I-42d ZnGeP2(110) on I-42d AgAlS2(110) / r²SCAN+rVV10 with HSE06 band edges (remark: this method missed its lab check) / valence-band edge of the film above that of the substrate: 1.05 eV / conduction-band edge of the film above that of the substrate: -0.28 eV
a-Si0.8Sc0.2O1.9/4H-SiC / dielectric-dependent PBE0 (remark: a learned potential made the glass) / calculated gate dielectric bandgap: 9.053 eV
Fd-3m C(110) on Cc Cu2SiS3(010) / r²SCAN+rVV10 with HSE06 band edges / valence-band edge of the film above that of the substrate: -0.61 eV / conduction-band edge of the film above that of the substrate: 2.19 eV
KNbO3/La0.5Bi0.5Al0.25Sc0.75O3 heterostructure on SrZr0.25Hf0.75O3(001) / a dielectric-dependent hybrid + spin-orbit coupling (remark: this method failed a lab check: barrier for electrons) / conduction-band edge of the second layer above that of the first layer: 1.815 eV
GaSb(100) [F-43m] on a ZnSnSb2(100) [I-42d] substrate, coincidence cell 3 / r²SCAN+rVV10 / shortest interatomic distance across the interface: 2.64 Å
MoSi2N4 on GeS / r²SCAN+rVV10 / E_b: 19.03 meV/Å² / interlayer separation: 3.371 Å / interface dipole barrier: -0.167 eV
I-42d CuAlSe2(103) on Pna21 CdP2(100) / r²SCAN+rVV10 / W_sep: 0.66 J/m2 / shortest interatomic distance across the interface: 2.20 Å / potential step due to the interface dipole: 0.63 eV
BiInO3/KTaO3 heterostructure on LaScO3(001) / a dielectric-dependent hybrid + spin-orbit coupling (remark: this method failed a lab check: barrier for electrons) / conduction-band edge of the second layer above that of the first layer: -0.484 eV
LaScO3/SrSnO3 on KTaO3(001) / a dielectric-dependent hybrid + spin-orbit coupling / valence-band edge of the first layer above that of the second layer: 0.716 eV / calculated energy gap of the first layer: 6.200 eV / calculated energy gap of the second layer: 4.530 eV
CuI(11-20) [P63mc] deposited on ZnSiO3(110) [C2/c] / r²SCAN+rVV10 with HSE06 band edges / valence-band edge of the film above that of the substrate: 3.34 eV / conduction-band edge of the film above that of the substrate: 0.38 eV
CaHf0.75Ti0.25O3/KNbO3 heterostructure on CaHf0.75Ti0.25O3(001) / a dielectric-dependent hybrid + spin-orbit coupling (remark: this method failed a lab check: barrier for electrons) / conduction-band edge of the second layer above that of the first layer: -1.812 eV
amorphous SiO2/largely crystalline HfO2 with a mixed oxide layer of 75% Ge and 25% Ta / r²SCAN with HSE06's opening (remark: a learned potential made the glass) / calculated energy gap of the slab: 4.842 eV
Br solute in Al at 550 K / r2SCAN / ΔG_seg (bulk → GB): -1.564 eV / segregation energy at the most favourable site: -1.928 eV / ΔV per solute atom: 12.836 Å3
Hf5Si3/Si(111) interface, with Sb segregated at the interface / r2SCAN / interface energy E_int: 1.15 J/m2
PbZrO3/PbZr0.25Sn0.75O3 on PrScO3(001) / a dielectric-dependent hybrid + spin-orbit coupling (remark: this method failed a lab check: barrier for electrons) / conduction-band edge of the second layer above that of the first layer: -0.352 eV
RuAl(110) on MoO3(100) (molybdite structure) / r²SCAN+rVV10 with HSE06 band edges / n-SBH: 0.37 eV
MgO(100) [Fm-3m] on a SnS(100) [Pnma] substrate / r²SCAN+rVV10 / W_sep: 0.44 J/m2 / shortest interatomic distance across the interface: 3.04 Å / potential step due to the interface dipole: -0.26 eV
AlF3(01-12) [R-3c] on a NiSi(001) [Pnma] substrate / r²SCAN+rVV10 (remark: this method missed its lab check) / bulk static ε_zz of the film material (z along the film normal): 4.84 / high-frequency relative permittivity ε_∞ of the film's bulk crystal along the interface normal: 1.98
crystalline Ti3ZrC4 gate electrode on a-HfSiO4 / r²SCAN with HSE06 band edges (remark: a learned potential made the glass; doubtful) / p-SBH: 3.62 eV
CaO(100) [Fm-3m] deposited on P(010) [Cmce] / r²SCAN+rVV10 with HSE06 band edges / valence-band edge of the film above that of the substrate: -0.94 eV / conduction-band edge of the film above that of the substrate: 3.98 eV
C49-TiSi2/AlSb(001) interface / r²SCAN with HSE06 band edges (remark: this method failed a lab check: a barrier's change between two contacts on one III–V crystal; this method failed a lab check: a barrier's change between two nitrides or other such compounds on Si or Ge) / n-SBH: 0.89 eV / p-SBH: 0.69 eV
a-Al0.9Hf0.1O1.55/InGaAs2 / dielectric-dependent PBE0 (remark: a learned potential made the glass; this method failed its lab check) / calculated gate dielectric bandgap: 7.106 eV
Ag solute in Au at 600 K / r2SCAN / ΔG_seg (bulk → GB): -0.072 eV / segregation energy at the most favourable site: -0.046 eV / ΔV per solute atom: -0.352 Å3
β-Al0.5Ga1.5O3/β-AlGaO3 heterostructure on β-AlGaO3(010) / a dielectric-dependent hybrid + spin-orbit coupling / conduction-band edge of the second layer above that of the first layer: 0.645 eV / calculated energy gap of the first layer: 5.673 eV / calculated energy gap of the second layer: 6.405 eV